DFT results

compound  case  theory  remark  domain-wall motion barrier without the defect, for the same wall area [eV]
Gd substituting for Hf at the 180° domain wall on (110) in ferroelectric orthorhombic (Pca2_1) Hf₀.₅Zr₀.₅O₂  opposite tetragonal pattern on the two sides of the wall, polar layers matched, alternating cation layers along c, in the -1 charge state, at (0, 0, 0) of the non-polar parent cell, 74 Å² wall area per defect, oxygen crosses the cation plane during wall motion  r²SCAN on r²SCAN+rVV10 geometries  not checked against measurements; depends on the cell's width  0.262